*H₂O → *OH + *H over Mo(110) by r²SCAN+rVV10//rev-vdW-DF2 (remark: the same calculation in rev-vdW-DF2 missed its lab check) => forward activation barrier from the adsorbed reactant 0.37 eV, transition-state energy relative to the gas-phase reactant -0.43 eV
reaction Cu(hfac)2* → Cu(CF3C(O)CC(CF3)O)(hfac)* + H* on Al-terminated θ-CuAl2(001) precovered with 3.8 C2H5 per nm², 1.83 nm² cell, hfac: hexafluoroacetylacetonate by rev-vdW-DF2 (remark: this method missed its lab check on clean surfaces' barriers; the surface itself rearranges; the barrier may be too high, as the path starts above the reactants' lowest state; the layer rearranges into a higher form than its reference, and a lower one may exist) => forward activation barrier from the adsorbed reactant 2.28 eV
*CH₂C(O)N → *CH₂CN + *O over Cu(111) by RPBE//rev-vdW-DF2 => forward activation barrier from the adsorbed reactant 0.93 eV
the reaction CH3NCH2* → CH3NCH* + H* on Ni/Si-terminated NiSi(010) (axes b < a < c) by RPBE//rev-vdW-DF2 => forward activation barrier from the adsorbed reactant 0.96 eV, transition-state energy relative to the gas-phase reactant -0.54 eV
splitting of an adsorbed NCCN molecule into 2 CN adspecies on Ru(101̄5) by optB88-vdW//rev-vdW-DF2 (remark: the same calculation in rev-vdW-DF2 missed its lab check) => forward activation barrier from the adsorbed reactant 0.20 eV
*CHCOH → *CHCO + *H over Co(0001) by r²SCAN+rVV10//rev-vdW-DF2 (remark: the same calculation in rev-vdW-DF2 missed its lab check) => forward activation barrier from the adsorbed reactant 0.99 eV, transition-state energy relative to the gas-phase reactant -2.47 eV
elementary step CH₂CN* → CH₂* + CN* on CoAl(110) with mixed Al/Co termination by r²SCAN+rVV10//rev-vdW-DF2 (remark: the same calculation in rev-vdW-DF2 missed its lab check; the energy of spin polarization is rev-vdW-DF2's; the slab's lower magnetic state isn't used) => forward activation barrier from the adsorbed reactant 1.01 eV
dissociation of adsorbed SiCl₂ into adsorbed SiCl and Cl on CO-precovered Rh(111) (7.9 CO per nm²), lateral cell area: 1.01 nm² by rev-vdW-DF2 (remark: this method missed its lab check on clean surfaces' barriers) => forward activation barrier from the adsorbed reactant 0.43 eV, reverse Ea relative to isolated adsorbed products 0.43 eV, ΔΔE_TS (covered − clean, each vs. gas phase) 0.86 eV
CH₂C* dissociation to CH₂* + C* on β-Mo₂N(001) (Mo/N termination) by optB88-vdW//rev-vdW-DF2 (remark: the same calculation in rev-vdW-DF2 missed its lab check) => forward activation barrier from the adsorbed reactant 1.21 eV
*CH₂CHCHC → *CHCHCHC + *H over Ir(111) by RPBE//rev-vdW-DF2 => forward activation barrier from the adsorbed reactant 0.60 eV
reaction step Ta(NH₂)Br₃(ad) → Ta(HBr)(NH)Br₂(ad) over ε-TaN(101̄1) with nitrogen termination by optB88-vdW//rev-vdW-DF2 (remark: the same calculation in rev-vdW-DF2 missed its lab check; only an estimate, as no saddle converged) => forward activation barrier from the adsorbed reactant 1.88 eV
dissociation of adsorbed Ti(CH₃)Cl into adsorbed TiCl and CH₃ on the Al-terminated Al₃Ti(110) surface by rev-vdW-DF2 (remark: this method missed its lab check) => forward activation barrier from the adsorbed reactant 0.89 eV
*NCH₂CHN → *NCHCHN + *H on the Al/Ni-terminated NiAl(110) facet by rev-vdW-DF2 (remark: this method missed its lab check) => forward activation barrier from the adsorbed reactant 0.92 eV
Ti(NH₂)Cl₄(ad) → Ti(HCl)(NH)Cl₃(ad) on TiN(100) (N/Ti-terminated) by optB88-vdW//rev-vdW-DF2 (remark: the same calculation in rev-vdW-DF2 missed its lab check) => forward activation barrier from the adsorbed reactant 1.39 eV
CH₃C(CH₂)(CH₃)N* → CH₃C(CH₃)N* + CH₂* on W(110) by optB88-vdW//rev-vdW-DF2 (remark: the same calculation in rev-vdW-DF2 missed its lab check) => forward activation barrier from the adsorbed reactant 0.59 eV
dissociation of adsorbed Ta(C₂H₅)F₄ into adsorbed TaF₄ and C₂H₅ on the Al-terminated Al₃Ta(110) surface by rev-vdW-DF2 (remark: this method missed its lab check; the saddle has no imaginary mode on a rigid slab; the saddle is mainly another motion than the bond's breaking) => forward activation barrier from the adsorbed reactant 0.40 eV